| Compound | Space group | Theory | Estimated energy of Eu²⁺'s lowest 4f-5d absorption [eV] |
|---|---|---|---|
| γ-Ca2SiO4 | Pnma | r2SCAN+U ΔSCF, scaled to measurement | 1.87 |
| SrAlSiN3 | Cc | r2SCAN+U ΔSCF, scaled to measurement | 2.50 |